First-principles data

crystal; symmetry; case; theory; result
Mn4Os2O9; P-3c1; -; r2SCAN+U; B0 153 GPa
InS2; C2/m; no spin; r2SCAN+rVV10; computed band gap 1.28 eV
ScPdBe2; Fm-3m; (331) surface; r²SCAN; γ_surf 1.86 J/m2
Zr₂Mn₅Sn₃; I4/mmm; -; r²SCAN; "maximum local moment m_max 3.98 μB; net magnetization 0.00 T; absolute value of the spin polarization at EF 0.00 %; energy by which FM order is favored over the best competing order -91 meV per magnetic atom"